Simulation summary

compound  space group  system  functional  remark  result  experimental value
BaAgSi  P63/mmc  -  AM05  -  cell volume per atom 27 A^3/atom  -
beta-dialuminium titanium pentaoxide  -  under biaxial strain of +0.75% in the (100) plane  PBEsol  -  cell volume per atom 10 A^3/atom  -
KAgF2  P63/mmc  -3% biaxial strain in the (11-20) plane  r2SCAN  -  lattice strain Δd/d0 of the (11-20) planes 3.982 %  -
monoclinic NaICl2  C2/c  under biaxial strain of +2% in the (001) plane  HSE06  -  calculated energy band gap 2.7 eV  -
monoclinic Pt2TiSe5Te  Cm  P = 6 GPa  BEEF-vdW  -  DOS within ~0.2 eV of EF 0.210 states/eV per atom  -
tetragonal Zn4SSeTe2  P-42m  -  SCAN0  -  calculated smallest valence-to-conduction band gap at the same k-point 2.743 eV  -
hexagonal CuPdLa2Ge2  P-6m2  uniaxial strain ∥ [1-100]: +0.8%  SevenNet-0 (machine-learned potential)  -  ΔE vs. the undeformed cell 0.266 meV/atom; uniaxial stress (tension positive) 0.470 GPa  -
Na2SrPbBr6  R3  -  PBEsol  -  average electron effective mass 1.12 mₑ  -
SiSe2  P-3m1  on the lattice of SiS2  rVV10  -  calculated energy band gap 0.0 eV  unstrained SiSe2 (phase not stated): band gap = 2.4 eV
tetragonal ZnPt2ScLa  I-4m2  under biaxial strain of +3% in the (001) plane  AM05  -  DOS within ~0.2 eV of EF 0.748 states/eV per atom; ΔE vs. the undeformed cell 13.13 meV/atom; average of the two in-plane principal stresses (tension taken as positive) 3.343 GPa  -
monoclinic MgAg2SiS3Se  Cm  -  MACE-MPA-0 (machine-learned potential)  -  isotropic shear modulus μ (Hill approximation) 14.91 GPa; E_VRH 40.84 GPa; Poisson's ratio from the Hill-averaged bulk and shear moduli 0.370; longitudinal wave speed cL in a polycrystal 4.271 km/s; transverse wave speed cT in a polycrystalline solid 1.940 km/s; Debye temperature derived from elastic moduli 228.2 K  -
rhombohedral ZrGe3Si2N8  R-3m  -  PBEsol  doubtful  harmonic average of the effective mass of holes over crystal directions 0.954 mₑ  -